First-principles data

## Sc3P2Bi (space group P6_3/mmc), neutral scandium vacancy (3-fold site), 36-site supercell, all Δμ = 0 relative to the elemental phases
GGA-PBEsol results
E_form: 3.46 eV

## ordered Ta0.5Nb0.5Mo3 (space group P4/mmm), tungsten-on-niobium substitution, 1 in every 4 substituted
r²SCAN+rVV10 results
ΔE_sub: 0.26 eV